Computed values

compound & case & theory & remark & result \\
\hline
NH2 adsorbed on Mo(110) precovered with 5.3 Cl per nm² & 1.12 nm² cell & r2SCAN+rVV10//rev-vdW-DF2 & the same calculation in rev-vdW-DF2 missed its lab check on clean surfaces & formation energy (against NH3(g) and H2(g)) -0.99 eV; change in adsorption energy from the clean surface (positive if weaker) 0.32 eV \\
H segregant at the Ti-terminated Al(111)/TiN(111) coincidence interface & Γ = 1/0.90 atoms/nm², 13:12 interface supercell, twisted by 16.1°, TiN lattice strained -1.7% and -1.7% & r2SCAN & not checked against measurements; an idealized interface, with no sites tried inside the TiN; the fracture surfaces are metastable; the conductor would break within itself first & free-surface segregation energy from an interstitial site in bulk Al (negative if bound) (solute on the Al fracture surface) -0.92 eV \\
loss of one H atom from adsorbed CH₂CHCCH₂ to the Ir(111) surface, leaving CH₂CCHCH* and H* & - & r2SCAN+rVV10//rev-vdW-DF2 & the same calculation in rev-vdW-DF2 missed its lab check & activation barrier from the adsorbed reactant 0.60 eV \\
indium zinc oxide (amorphous, 2 In per 1 Zn) & O atom (bonded to 4 In; 2.95 Å from the defect) at an O vacancy (charge 0; the missing O was bonded to 3 In; nearest metals In at 1.4 Å, In at 2.1 Å, In at 2.4 Å, In at 3.3 Å and In at 3.3 Å) & r2SCAN & not checked against measurements; a learned potential made the glass; with the core hole its sign may differ & initial-state O 1s binding-energy shift (relative to its element's mean in the defect-free film) 0.34 eV; initial-state O 1s binding-energy shift (relative to the same atom without the defect) 0.12 eV \\
an isolated pair of neutral Zr atoms & lowest electronic state found, head-on collision, by centre-of-mass energy & scalar-relativistic r2SCAN & not checked against measurements; r2SCAN's free Zr atom has a configuration that isn't the lowest in CCSD(T) & distance of closest approach (at 1 eV) 1.796 Å; distance of closest approach (at 3 eV) 1.725 Å; distance of closest approach (at 10 eV) 1.585 Å; distance of closest approach (at 30 eV) 1.398 Å; distance of closest approach (at 100 eV) 1.147 Å; distance of closest approach (at 300 eV) 0.907 Å \\
gaseous NbO & name: niobium monoxide & r2SCAN-D4//ωB97X-D3(BJ) & not checked against measurements & vertical ionization energy 7.48 eV; vertical electron affinity 0.84 eV; adiabatic electron affinity 0.87 eV; anion vertical detachment energy 0.87 eV \\
β-silicon nitride & point defect Tiᵢ, atoms exchanged with reservoirs of the pure elements & HSE06 & a lower state may be missing; a hybrid suits this metal reservoir poorly; not checked against measurements & formation energy with Fermi level in mid gap 2.29 eV; most stable charge with Fermi level in mid gap 1 e; formation energy with Fermi level at valence band top (charge +2) -3.38 eV; formation energy with Fermi level at valence band top (charge +1) -0.59 eV; formation energy with Fermi level at valence band top (charge 0) 4.43 eV; formation energy with Fermi level at valence band top (charge -1) 9.86 eV \\
Si(110) covered with hydrogen except at the reacting site & band of the Si-H stretch of SiH bonded to three Si (one mode per cell) at the reacting site after the step GeH4(g) → GeH3* + H* (at two bonded surface atoms (bare Si and bare Si)), 1.3 nm² per periodic cell & rev-vdW-DF2 & the product may have lower forms & mean length of the stretching bonds 1.509 Å \\
amorphous In-Ga-Zn-O (In:Ga:Zn = 1:3:2) & O atom (bonded to 1 In, 1 Ga and 1 Zn; 3.59 Å from the defect) at interstitial H (charge -1; as a hydroxyl; nearest metals Ga at 2.4 Å, Ga at 2.5 Å, Ga at 2.5 Å, Ga at 2.7 Å and In at 3.3 Å) & LAK on r2SCAN geometries & such values missed their lab check; a learned potential made the glass; it may ionize in a larger cell; metals trap two of the electrons, and in HSE06 such forms are almost never as stable as charge +1 & quadrupole coupling C_Q of ¹⁷O -4.16 MHz \\
initially bare bixbyite In2O3(111), after replacing 5.1 O per nm² by S & 1.78 nm² cell & r2SCAN+rVV10 & - & highest occupied level of the slab's upper half (relative to vacuum) -6.72 eV; lowest unoccupied level of the slab's upper half (relative to vacuum) -4.36 eV \\
amorphous In-Ga-Zn-O (In:Ga:Zn = 1:4:1) & Ga atom (bonded to 4 O; 3.34 Å from the defect) at an O vacancy (charge +2; the missing O was bonded to 1 In and 2 Ga; nearest metals Ga at 2.4 Å, In at 2.5 Å, Ga at 2.9 Å, Ga at 2.9 Å and Ga at 3.3 Å) & r2SCAN & not checked against measurements; a learned potential made the glass; without the cell's charged background, about 0.2 eV higher per unit of positive charge; with the core hole its sign may differ & initial-state Ga 1s binding-energy shift (relative to its element's mean in the defect-free film) 0.15 eV; initial-state Ga 1s binding-energy shift (relative to the same atom without the defect) 0.26 eV \\
interstitial Pb in amorphous Al₂O₃ & EF halfway between the valence and conduction band edges & r2SCAN+rVV10 on r2SCAN geometries & not checked against measurements; a learned potential made the glass & most stable charge state 2 e \\